DFT results

According to r2SCAN, Pb replacing As (site 1 of 3) in As4 Ir1 Ni3 Y2 (space group P-4m2, #115) (1 in 16) has a substitution energy of 2.0 eV.
According to HSE06, S replacing As (site 2 of 2) in Al3 As4 In2 Sb1 (space group I-4m2, #119) (1 in 12) (remark: doubtful: it includes the strain energy of another functional's geometry) has a substitution energy of 0.7 eV.
According to rVV10, C replacing N (next to 6 W) in Mo1 N3 W2 (space group P-6m2, #187) (1 in 12) (remark: doubtful: it includes the strain energy of another functional's geometry) has a substitution energy of -0.4 eV.
According to PBEsol, I substituting for Te in rock-salt SnTe (space group Fm-3m) (1 in 16) (remark: doubtful) has a substitution energy of 0.3 eV.
According to r2SCAN, As replacing Si (next to 3 Si, 5 Ta and 2 V) in Si5 Ta4 V2 (space group C2/c, #15) (1 in 20) has a substitution energy of 0.6 eV.
At the r²SCAN+D3(BJ)-ATM level, Ta replacing Hf (next to 3 Se and 3 Te) in Hf3 Se4 Te4 Ti1 (space group P3m1, #156) (1 in 9) shows a substitution energy of 2.1 eV.
At the PBEsol level, Au substituting for Cu (site 1 of 2) in PdNi4Cu3 (space group P2/c) (1 in 12) shows a substitution energy of 0.3 eV.
At the r²SCAN+D3(BJ)-ATM+SOC level, Nb replacing Ti in Al1 C1 Ti3 (space group Pm-3m, #221) (1 in 24) shows a substitution energy of 0.7 eV.
At the LDA level, Se replacing F (3-fold site) in F5 H4 K1 (space group I4_1/a, #88) (1 in 20) (remark: doubtful: it includes the strain energy of another functional's geometry) shows a substitution energy of 5.9 eV.
According to AM05, S replacing O (next to 2 Fe and 2 Ti) in iron dititanate (FeTi2O5) (space group P-1, #2) (1 in 20) (remark: doubtful: it includes the strain energy of another functional's geometry) has a substitution energy of 3.4 eV.
At the r2SCAN level, Te substituting for P in a sheet of P (1 in 48) shows a substitution energy of 1.5 eV.
At the SevenNet-l3i5 (machine-learned potential) level, O replacing N (next to 4 Nb, 1 Ti and 1 Zr) in N4 Nb1 Ti1 Zr2 (space group P4mm, #99) (1 in 16) shows a substitution energy of -1.2 eV.
According to mBEEF, Pb substituting for Mg in MgGa (space group Cmcm) (1 in 12) (remark: doubtful: it includes the strain energy of another functional's geometry) has a substitution energy of 1.0 eV.
According to PBEsol, In replacing Sn in P1 Pd5 Sn1 (space group P4/mmm, #123) (1 in 4) has a substitution energy of -0.2 eV.
According to HSE06+D3(BJ), N replacing S (site 6 of 6) in S6 Se4 Sn4 Ta1 (space group P3m1, #156) (1 in 18) has a substitution energy of 3.2 eV.
According to rVV10, Pt replacing Ir (next to 12 Ir) in Ir3 Ru1 (space group P-6m2, #187) (1 in 27) (remark: doubtful: it includes the strain energy of another functional's geometry) has a substitution energy of 0.2 eV.